Simulation summary

| Crystal | Case | Functional | Remark | Quadrupole coupling C_Q of ¹⁷O [MHz] |
|---|---|---|---|---|
| low-density amorphous structure of InGaZnO4 at 5.24 grams per cubic centimetre | O atom (bonded to 2 Ga and 1 Zn at 1.83 to 1.95 Å), defect-free, quenched sample 3 | r²SCAN with semicore states | such values missed their lab check; a learned potential made the glass | 3.86 |